SiMe3F adsorbed on Si(100)-(2×1), with one OH and one H on each dimer, and every OH on the same side of the row, coverage 0.85 per nm², intact; RPBE-D3//r²SCAN+rVV10 (remark: not checked against measurements); adsorption energy (negative if bound): -0.40 eV
C$_{2}$H$_{6}$ adsorbate on Mo(111); optB88-vdW//rev-vdW-DF2 (remark: the same calculation in rev-vdW-DF2 missed its lab check); adsorption energy E$_{ads}$ (negative = bound): -0.33 eV; formation energy with CH$_{4}$(g) and H$_{2}$(g) as reference states: 0.38 eV